We ran DFT-PBEsol on Al2 Ga1 In3 P1 Sb5 (Cm) (using the In3GaAl2As5P cell parameters) (remark: doubtful: this method may have relaxed the cell to another structure than the given one) and found that its average electron effective mass is 0.26 m₀.

We ran N12 on Cd1 S3 Sn3 Te1 (R3m) (using the CdZn3S3Te cell parameters) and found that its calculated band gap is 0.00 eV.

We ran DFT-HSE06 on Al1 In5 P3 Sb3 (Amm2) (using the In5AlAs3Sb3 cell parameters) and found that its calculated band gap is 0.00 eV.

When Cd1 Ir2 Sc1 (Fm-3m) (using the ScIr2In cell parameters) is calculated with DFT (LDA), the mean density of states in a window of roughly ±0.2 eV centred on EF is 0.535 states/eV per atom and the mean magnitude of the group velocity on the Fermi surface is 5.883 10⁵ m/s.